Computed values

* Fe-Co-Ni compound Fe5Co2Ni3 in P4/mmm, tetragonal, Zn replacing Fe (next to 8 Co and 4 Fe), doped with 10% zinc: GGA-PBEsol a-axis lattice constant 2.492 angstrom, c lattice constant 17.45 angstrom, mean distance between the dopant and its 12 nearest neighbours 2.487 angstrom, lattice volume change on a per-atom basis 0.590 %
* (100)-oriented As1 Nb1 P1 Ta1 surface in Imm2, orthorhombic, 6.7 Å thick: GGA-PBE electron work function 4.84 eV
* lithium tantalum niobium oxide Li2TaNbO6 in R3, rhombohedral, Pt replacing Li (site 1 of 2), substituted fraction x = 1/8: GGA-PBE a-axis lattice constant 5.274 angstrom, c lattice constant 14.64 angstrom, mean distance between the dopant and its 6 nearest neighbours 2.302 angstrom, lattice volume change on a per-atom basis 2.247 %
* LiSiNO in Pca21, Cd substituting for Li, 1 in 8: mBJ (remark: doubtful) net spin magnetization integrated over the cell 1 Bohr magnetons
* As1 I1 Mg2 in R3m, rhombohedral, neutral Mg-site vacancy (4-fold site), pure-element reservoirs, 28-atom supercell: MACE-MPA-0 (machine-learned potential) ΔEf 0.73 eV
* K-Pb compound KPb2 in Fd-3m, cubic, neutral Pb self-interstitial, periodic cell with 24 atoms: PBEsol+D3(BJ) (remark: doubtful) mean density of states in a window of roughly ±0.4 eV centred on EF 0.384 states/eV per atom
* CoPd3 in Pm-3m: GGA-PBE average volume per atom 14.5 Å³/atom
* As1 Ga4 P3 in P-43m, cubic: GGA-PBEsol compression modulus 81 GPa
* GaP in C2/m: GGA-PBEsol a-axis lattice constant 6.632 angstrom, length of lattice vector b 3.829 angstrom, c lattice constant 6.731 angstrom, crystallographic density Dx 4.142 g cm⁻³, average nearest-neighbor distance 2.287 angstrom, average bond length from P to its 4 closest atoms 2.328 angstrom [experiment: GaP (zincblende, F-43m): density 4.13 g/cm³ (300 K)]
* Ge3 Mg2 O8 in C2/m, monoclinic: PBE+D3(BJ) me* 0.32 m_e
* YBiI6 in R3: PBE+D3(BJ) me* 2.01 m_e
* Ge1 S2 Sn1 in P2_1/m, monoclinic, atomically thin sheet, 2L: LDA IP 5.02 eV